Computed values

compound  symmetry  theory  result
monoclinic Ba₃SrY₈Cu₄O₂₀  Pm  DFT-r2SCAN  nearest neighbours (Cu–O) 1.96 Å; nearest neighbours (Y–O) 2.27 Å; nearest neighbours (Sr–O) 2.51 Å; nearest neighbours (Ba–O) 2.56 Å
orthorhombic La₂Zn₂Sn₃  Cmcm  DFT-r2SCAN  nearest neighbours (Zn–Sn) 2.71 Å; nearest neighbours (La–Zn) 3.25 Å; nearest neighbours (La–Sn) 3.29 Å
tetragonal Ti₂WCu  P4/mmm  DFT-r2SCAN  nearest neighbours (Ti–W) 2.69 Å; nearest neighbours (Ti–Cu) 2.72 Å
hexagonal SrMg₃Pd₂  P6/mmm  DFT-r2SCAN  nearest neighbours (Mg–Pd) 2.73 Å; nearest neighbours (Sr–Pd) 3.22 Å
Cu3Ga2(SeO3)6  P21/c  DFT-r2SCAN  nearest neighbours (Se–O) 1.69 Å; nearest neighbours (Ga–O) 1.92 Å; nearest neighbours (Cu–O) 1.93 Å
ScZr2Al2  P4/mbm  DFT-r2SCAN  nearest neighbours (Al–Al) 2.64 Å; nearest neighbours (Zr–Al) 2.82 Å; nearest neighbours (Sc–Al) 3.06 Å
tetragonal Sc₃Rh₂Pt  P4/mmm  DFT-r2SCAN  nearest neighbours (Sc–Rh) 2.79 Å; nearest neighbours (Sc–Pt) 2.82 Å
hexagonal Hf₆ZnIn₂  P-62m  DFT-r2SCAN  nearest neighbours (Hf–Zn) 2.70 Å; nearest neighbours (Hf–In) 3.01 Å
monoclinic Na₂ZnAsH  P2₁/m  DFT-r2SCAN  nearest neighbours (Zn–H) 1.71 Å; nearest neighbours (Zn–As) 2.49 Å; nearest neighbours (Na–H) 2.50 Å
orthorhombic ZrRuZn₂  Pmmn  DFT-r2SCAN  nearest neighbours (Zn–Zn) 2.69 Å; nearest neighbours (Ru–Zn) 2.70 Å; nearest neighbours (Zr–Ru) 2.75 Å
Cs2PuBr5Cl  Cm  r²SCAN+U  nearest neighbours (Pu–Cl) 2.59 Å; nearest neighbours (Pu–Br) 2.76 Å; nearest neighbours (Cs–Cl) 3.80 Å
monoclinic UAs₂O₆  C2/m  r²SCAN+rVV10  nearest neighbours (As–O) 1.76 Å; nearest neighbours (U–O) 1.79 Å
monoclinic Ga₂Se₂S  Cc  DFT-r2SCAN  nearest neighbours (Ga–Se) 2.33 Å; nearest neighbours (Ga–S) 2.34 Å
hexagonal FrEuO₂  P6₃/mmc  DFT-r2SCAN  nearest neighbours (Eu–O) 2.39 Å; nearest neighbours (Fr–O) 3.16 Å
triclinic C₁₂H₁₂F₁₂  P-1  r²SCAN+rVV10  nearest neighbours (C–H) 1.09 Å; nearest neighbours (C–F) 1.33 Å
Zr2Nb4In3C3  C2/c  DFT-r2SCAN  nearest neighbours (Nb–C) 2.19 Å; nearest neighbours (Zr–C) 2.30 Å; nearest neighbours (Nb–In) 3.06 Å
tetragonal Fr₈Au₅S  I-4  DFT-r2SCAN  nearest neighbours (Fr–S) 3.50 Å; nearest neighbours (Fr–Au) 3.64 Å
orthorhombic NaBa₂Cu₃O₆  Fmmm  DFT-r2SCAN  nearest neighbours (Cu–O) 1.84 Å; nearest neighbours (Na–O) 2.39 Å; nearest neighbours (Ba–O) 2.74 Å
triclinic NaPuSiS₄  P-1  DFT-r2SCAN  nearest neighbours (Si–S) 2.09 Å; nearest neighbours (Pu–S) 2.79 Å; nearest neighbours (Na–S) 2.92 Å
Cs2Tl3NpO6  C2/m  DFT-r2SCAN  nearest neighbours (Np–O) 1.96 Å; nearest neighbours (Tl–O) 2.44 Å; nearest neighbours (Cs–O) 2.96 Å
Pd9Cu2Zn  P4/mmm  DFT-r2SCAN  nearest neighbours (Pd–Cu) 2.71 Å; nearest neighbours (Pd–Pd) 2.71 Å; nearest neighbours (Pd–Zn) 2.72 Å
K2AgAuH6  I4/mmm  DFT-r2SCAN  nearest neighbours (Au–H) 1.66 Å; nearest neighbours (Ag–H) 1.71 Å; nearest neighbours (K–H) 2.89 Å
orthorhombic Y₄InTe₂  Cmcm  r²SCAN+rVV10  nearest neighbours (Y–Te) 2.98 Å; nearest neighbours (Y–In) 3.09 Å
trigonal NaSrCeF₆  P3  r²SCAN+U  nearest neighbours (Na–F) 2.35 Å; nearest neighbours (Ce–F) 2.39 Å; nearest neighbours (Sr–F) 2.49 Å
K2OsBr6  C2/m  r²SCAN+rVV10  nearest neighbours (Os–Br) 2.46 Å; nearest neighbours (K–Br) 3.34 Å
nickel titanium austenite  -  DFT-r2SCAN  nearest neighbours (Ti–Ni) 2.59 Å
orthorhombic CaAuZn₅  Pnma  DFT-r2SCAN  nearest neighbours (Zn–Zn) 2.48 Å; nearest neighbours (Au–Zn) 2.62 Å; nearest neighbours (Ca–Zn) 2.98 Å
tetragonal ZrTi₃Ni₁₂  P4/mmm  DFT-r2SCAN  nearest neighbours (Ni–Ni) 2.52 Å; nearest neighbours (Ti–Ni) 2.52 Å; nearest neighbours (Zr–Ni) 2.56 Å
Ag2Zn7  Cmcm  DFT-r2SCAN  nearest neighbours (Zn–Zn) 2.67 Å; nearest neighbours (Ag–Zn) 2.71 Å
monoclinic Fe₃Pd₆Al  P2₁/m  DFT-r2SCAN  nearest neighbours (Fe–Pd) 2.57 Å; nearest neighbours (Pd–Al) 2.59 Å; nearest neighbours (Pd–Pd) 2.67 Å
orthorhombic CsK₂AgS₂  Pnnm  r²SCAN+rVV10  nearest neighbours (Ag–S) 2.34 Å; nearest neighbours (K–S) 3.08 Å; nearest neighbours (Cs–S) 3.62 Å
Cu2AuGa2  C2/m  DFT-r2SCAN  nearest neighbours (Cu–Cu) 2.39 Å; nearest neighbours (Cu–Ga) 2.43 Å; nearest neighbours (Cu–Au) 2.63 Å